First-principles data

Within r²SCAN, amorphous Si50Al35Y15 oxide (remark: a learned potential made the glass) is found to have a static k value of 6.90.